First-principles data

YOsO4 in P-1 was studied in HSE06, where its formation energy equals -2.17 eV/atom.

Ni9 Si1 Ti2 in R-3m was studied in r2SCAN, where its bulk modulus B equals 221 GPa.

Al1 B1 N2 in I-42d was studied in r2SCAN, where its volume per atom equals 8.0 A^3/atom.

Within r2SCAN+rVV10, As2 In4 Se3 in Imm2 is found to have a total magnetic moment per atom of 0.00 Bohr magnetons per atom.

Within r2SCAN, Hf1 N4 Si2 in R-3 is found to have a total magnetic moment per atom of 0.00 Bohr magnetons per atom.

Li$_{2}$Se (dilithium selenide) in I4/mmm was studied in HSE06, where its calculated band gap equals 3.51 eV.

CaNi3Se4 in P21/c was studied in r2SCAN, where its D$_{calc}$ equals 5.86 g/cc, its signed distance to the hull of all other phases (positive above) equals 93 meV atom⁻¹, its cohesive energy E$_{c}$ equals 4.02 eV/atom and its density of states at the Fermi level equals 0.48 per eV per atom.

Within r2SCAN, Cu1 O3 Ru1 in Imm2 is found to have a formation energy of -0.93 eV/atom.

CoP (cobalt monophosphide) in Pnma was studied in PBEsol, where its total magnetic moment per atom equals 0.00 Bohr magnetons per atom.

Within r2SCAN+DMFT at 600 K with a fixed double counting, paramagnetic, C1 Fe2 Mn3 Si1 in Fd-3m (double counting: fixed, bands: r2scan, kelvin: 600) is found to have an energy gap from paramagnetic DMFT of 0.0 eV.

Al1 Mo3 O6 in P-62m was studied in r2SCAN, where its total magnetic moment per atom equals 0.00 Bohr magnetons per atom.

Within r2SCAN+rVV10, Fe8 Nb1 Y1 Zr2 in P-4m2 is found to have a volume per atom of 14.8 A^3/atom.

Cu3 Ni2 Pd4 in I4/mmm was studied in r2SCAN, where its shear modulus equals 51 GPa and its tensile modulus equals 140 GPa.

Within r2SCAN, Al2 Ga3 Mn7 in P4/mmm is found to have a shear modulus of 55 GPa and a tensile modulus of 127 GPa.

Fe1 Mg1 Mn1 S3 in P1 was studied in r2SCAN+rVV10, where its formation energy equals -1.07 eV/atom.

Ti17MnO3 in R3m was studied in r2SCAN, where its D$_{calc}$ equals 4.79 g/cc, its signed distance to the hull of all other phases (positive above) equals 51 meV atom⁻¹, its cohesive energy E$_{c}$ equals 5.20 eV/atom and its density of states at the Fermi level equals 0.51 per eV per atom.

Within r2SCAN, Ca2Hf7O16 in R-3 is found to have a D$_{calc}$ of 8.64 g/cc, a signed distance to the hull of all other phases (positive above) of 3 meV atom⁻¹ and a cohesive energy E$_{c}$ of 7.51 eV/atom. When Ca2Hf7O16 (R-3) is measured, the density is 8.346 g/cm³ (powder).

Within r2SCAN+rVV10, As5 La3 Mo1 in P1 is found to have a volume per atom of 25.4 A^3/atom.

Within HSE06, MnOCl (manganese(III) oxychloride) in P2$_{1}$/m is found to have a calculated smallest direct gap of 2.60 eV.

Sb14B19N19Te14S7 in P3 was studied in HSE06, where its calculated band gap equals 1.26 eV.

Within r2SCAN, Be2 F4 Li3 O4 P1 in I-4 is found to have a formation energy of -3.00 eV/atom.

Within r2SCAN, Fe2 Sc1 Si2 in I4/mmm is found to have a formation energy of -0.54 eV/atom.

ordered Cd$_{0.5}$Zn$_{0.5}$GeAs$_{2}$ in I-4 was studied in r2SCAN, where its shear modulus equals 37 GPa and its tensile modulus equals 93 GPa.

In1 Mn1 O5 Y1 in Pbam was studied in PET-OMat, harmonic, on a structure that the potential relaxed and DFT didn't, where its lowest Γ-point optical phonon frequency from a machine-learned potential (negative if imaginary) equals 57 cm^-1, its MLIP highest zone-center phonon frequency without the non-analytical correction equals 690 cm^-1, its lowest cell-doubling zone-boundary phonon frequency (MLIP, imaginary modes shown as negative) equals 46 cm^-1, its largest imaginary phonon frequency from a machine-learning potential (given as negative, 0 if none) equals 0 cm^-1, its maximum phonon frequency (machine-learning potential) equals 692 cm^-1 and its mean phonon frequency ⟨ω⟩ (MLIP) equals 345 cm^-1.